First-principles data

bare Mo(110) versus bare amorphous Al2O3, initial uptake of MoCl5 after the inhibitor aniline (100 Pa; a layer with a one-molecule gap in each cell wherever it stays), at 10 Pa precursor / transition-state theory on rev-vdW-DF2//r2SCAN+rVV10 (no better than guessing on published processes) (remark: this method missed its lab check on sticking probabilities; first steps on ideal surfaces, not a film's selectivity; one patch of a glass that a learned potential made; the limits are for a further step that takes 1 s or no time; this approach missed its lab check on selectivity; uptake on Mo(110) may be too high; uptake on bare Al2O3 may be too high) / lower limit of log10 of the uptake rate on Mo(110) over that on bare Al2O3 (550 °C): 0.0 / upper limit of log10 of the uptake rate on Mo(110) over that on bare Al2O3 (550 °C): 1.1